Simulation summary

rutile tin dioxide (space group P4<sub>2</sub>/mnm) was studied in PBE+D3, where its energy relative to the P6222 structure equals -456.5 meV/atom.